We ran r2SCAN on rhombohedral Ga₆AlSb₇ in R3 and found that its unit-cell parameter a is 11.49 angstrom and its lattice parameter c is 10.63 angstrom.

We ran r2SCAN on monoclinic Hf₂Ti₃VN₆ in Pm and found that its unit-cell parameter a is 4.356 angstrom, its cell parameter along the b axis is 4.352 angstrom and its lattice parameter c is 6.873 angstrom.